According to r2SCAN+U, AmCu₃Ba₂O₆ (P4/mmm, No. 123) has a 5p-projected electron count per Ba site in the occupied bands of 5.9, a centre of gravity of the occupied Ba 5p states with respect to the top of the valence band of -12.27 eV, a 3d-projected electron count per Cu site in the occupied bands of 9.4, a centre of gravity of the occupied Cu 3d states with respect to the top of the valence band of -4.14 eV, a 6d-projected electron count per Am site in the occupied bands of 1.2 and a centre of gravity of the occupied Am 6d states with respect to the top of the valence band of -4.56 eV.

According to r²SCAN, Sc₃MnN₄ (Cmmm, No. 65) has a nearest-neighbour Mn–N distance of 2.07 Å and a nearest-neighbour Sc–N distance of 2.16 Å.

According to r²SCAN, Y3PdAl3Si2 (P-62m) has a mean ε2 over 800–2500 nm (interband only, no Drude term) of 20.

According to r2SCAN+rVV10, Na2HgIn2Br6 (C2/m) has a b-axis electron effective mass of 0.50 m_e, a conduction-band effective mass along the bc-plane normal of 0.58 m_e and an electron effective mass along [001] of 0.78 m_e.